Task: estimate the r2SCAN meta-GGA result for bismuth substituting for tin (Bi(Sn)) in BaAuSn (No. 194) (1/8 substitution).
Answer: density of electronic states g(E) within roughly 0.4 eV on either side of the Fermi level 0.728 states/eV per atom

Task: estimate the r2SCAN meta-GGA result for FeCo4Ni3 (No. 160).
Answer: mean atomic volume 10.8 Å³ per atom

Task: estimate the DFT (PBEsol) result for Ti2W2AlC3 (P-6m2).
Answer: bulk modulus K 221 GPa

Q: What does rev-vdW-DF2 give for Cl substituting for S (next to 3 Sn) in WSn3S4Se4 (R3m) (1 in 8)?
A: The energy of substitution is -1.44 eV.